Calculated properties

[rev-vdW-DF2] Ir(100) with adsorbed MeCpH, MeCpH: 1-methylcyclopentadiene (remark: this method missed its lab check on binding energies): harmonic free energy of adsorption at 10 Pa (200 °C) = -1.62 eV, harmonic free energy of adsorption at 10 Pa (300 °C) = -1.31 eV, harmonic free energy of adsorption at 10 Pa (400 °C) = -1.01 eV